Calculated properties

Cs2RbCr2Cl7 [I4/mmm] was studied in r2SCAN+U+rVV10, where its 3d-projected local density of states at the Fermi level per eV per chromium atom equals 0.91 and its 3p-projected local density of states at the Fermi level per eV per chlorine atom equals 0.070.

Within r2SCAN, rubidium bichromate (Rb2Cr2O7) [P-1] is found to have a r2SCAN band gap without spin-orbit coupling of 2.98 eV.

Y2VNi9 [P4/mmm] was studied in r2SCAN, where its optical dielectric constant (real part, 633 nm) equals 9.5 and its imaginary dielectric function ε2(633 nm) equals 35.

Within r2SCAN, Ba2LuPaO6 [Fm-3m] is found to have a ΔEf of -3.6 eV/atom.